Compound, Case, Theory, Remark, "Hf 4f binding-energy shift from gaseous HfF4 (Fermi-level reference for the solid, vacuum-level reference for the gas) [eV]"
orthorhombic Hf0.5Zr0.5O2 between TiN(111) electrodes with 5.6 more O per nm², Hf atom (bonded to 6 O at 2.05 to 2.43 Å and 1 N at 2.09 Å; bonded to the added N; 2.8 Å into the orthorhombic Hf0.5Zr0.5O2 from the electrode's outer plane that the polarization points towards) at N on O's site (1.5 Å outside the electrode's outer plane that the polarization points towards) in a stack, r²SCAN ΔSCF, "atoms' shifts narrowly missed their lab check; one small model of the interface; the oxide has a head-to-head domain wall; a final state screened by an electron from the metal, up to 1 eV under the poorly screened one; the oxide's binding energies are probably too high", -8.56